Formula  Symmetry  Case  Method  Result
B2C2Mg  Pnnm, no. 58  +3.6% shear deformation between [010] and [001]  DFT (LDA)  strain energy 2.457 meV atom⁻¹; tangential stress 2.455 GPa
ScSe2Y  R-3m, no. 166  -  MS-B86bl  D(E) averaged from about 0.2 eV below to about 0.2 eV above EF 0.567 states/eV per atom; average electron speed at the Fermi level 6.217 10⁵ m/s
2H delafossite AlAuO2  -  -  MACE-MPA-0 (machine-learned potential)  volume 11.5 Å3/atom
barium pyroarsenate  Imma, no. 74  -  r2SCAN+D3(BJ)  CBM effective mass 0.33 m_0
Al2Ni  P-62m, no. 189  -  AM05  volume 13.1 Å3/atom
Ag2BaGaGe  I-4m2, no. 119  -  PET-MAD-S 1.6 (machine-learned potential)  enthalpy of formation -0.27 eV/atom
vanadium(III) sulfide  R-3c, no. 167  P = 2 GPa  DFT-r2SCAN  D(E) averaged from about 0.2 eV below to about 0.2 eV above EF 0.570 states/eV per atom
MgPt4Y  F-43m, no. 216  -  PET-OMat-S (machine-learned potential)  volume 18.2 Å3/atom